rigid-ion Morse (force field) predicts that B1 MgO (+0.8% biaxial strain in the (111) plane) has a strain energy of 1.284 meV per atom and an average in-plane stress (tensile positive) of 2.663 GPa.
non-SCC DFTB (tight binding) predicts that alpha-cristobalite SiO2 (space group P43212) (-2% uniaxial strain along [110]) has a strain energy of 1.025 meV per atom and a uniaxial stress (tension positive) of -1.200 GPa.
PET-OMat-S (machine-learned potential) predicts that ZrTa2C3 (space group P-3m1) (+3.6% biaxial strain in the (0001) plane) has a strain energy of 48.10 meV per atom and an average in-plane stress (tensile positive) of 17.47 GPa.
PET-OMat-S (machine-learned potential) gives As2GaIn2Sb (space group Cm, no. 8) (+1.6% biaxial strain in the (100) plane) a strain energy of 4.490 meV per atom and an average in-plane stress (tensile positive) of 1.479 GPa.
MACE-MPA-0 (machine-learned potential) predicts that F4KNaNi (space group I4mm, no. 107) (+2.4% biaxial strain in the (001) plane, other dimensions held) has a strain energy of 5.347 meV per atom and an average in-plane stress (tensile positive) of 2.261 GPa.
DFT-PBEsol gives tetragonal perovskite O3PbTi (+0.8% biaxial strain in the (001) plane) a strain energy of 0.848 meV per atom and an average in-plane stress (tensile positive) of 1.284 GPa.
SevenNet-l3i5 (machine-learned potential) predicts that GeSi2 (space group C2/m, no. 12) (+3% uniaxial strain along [100]) has a strain energy of 6.298 meV per atom and a uniaxial stress (tension positive) of 3.146 GPa.
PW91 gives a free-standing 2D crystal of HfSSe (+0.8% biaxial strain in its plane) a strain energy of 1.271 meV per atom and an average in-plane stress (tensile positive) of 0.695 N/m.
DFT-r2SCAN predicts that HfZrO4 (space group Pmmn) (+1.5% biaxial strain in the (001) plane, other dimensions held) has a strain energy of 9.041 meV per atom and an average in-plane stress (tensile positive) of 8.905 GPa.
PET-OMat-S (machine-learned potential) gives ordered ZnS0.5Se0.5 (space group P3m1, no. 156) (-0.8% biaxial strain in the (0001) plane) a strain energy of 1.141 meV per atom and an average in-plane stress (tensile positive) of -1.062 GPa.
DFT-PBEsol gives Ge13Si (space group R3m, no. 160) (+3% biaxial strain in the (10-10) plane) a strain energy of 17.78 meV per atom and an average in-plane stress (tensile positive) of 4.007 GPa.
SevenNet-0 (machine-learned potential) gives rock-salt PbTe (-1% biaxial strain in the (001) plane) a strain energy of 2.368 meV per atom and an average in-plane stress (tensile positive) of -1.097 GPa.
DFT-PBE gives Cd2SeTe (space group R3m) (+1.5% biaxial strain in the (0001) plane) a strain energy of 2.776 meV per atom and an average in-plane stress (tensile positive) of 1.015 GPa.
PET-OMat-S (machine-learned potential) predicts that Ni4TbY (space group F-43m, no. 216) (+2% biaxial strain in the (001) plane) has a strain energy of 5.540 meV per atom and an average in-plane stress (tensile positive) of 2.816 GPa.
PET-OMAD-S (machine-learned potential) gives Cd3SeTe2 (space group I-4m2, no. 119) (-2.4% uniaxial strain along [100]) a strain energy of 2.440 meV per atom and a uniaxial stress (tension positive) of -1.010 GPa.
rVV10 gives MoSeTe (space group P-6m2, no. 187) (-1.5% biaxial strain in the (0001) plane) a strain energy of 5.518 meV per atom and an average in-plane stress (tensile positive) of -2.565 GPa.